{"formula": "La2PbSnO6", "sg": "R-3", "xc": "GGA-PBE", "hole effective mass m_h* harmonically averaged over directions [m0]": 1.964}
{"formula": "Sc2GeSiO7", "sg": "Cm", "xc": "DFT-LDA", "remark": "doubtful", "hole effective mass m_h* harmonically averaged over directions [m0]": 2.645}
{"formula": "Ta3S5Te", "case": "sheet, +4% biaxial strain in its plane", "xc": "PET-OMat-S (machine-learned potential)", "strain energy [meV atom⁻¹]": 30.87, "avg. in-plane σ_2D (tension > 0) [N/m]": 3.349}
{"formula": "Hf3P2S3", "sg": "P-62m", "case": "+1.2% uniaxial strain along [11-20]", "xc": "GGA-PBEsol", "volume per atom [A^3/atom]": 18.8}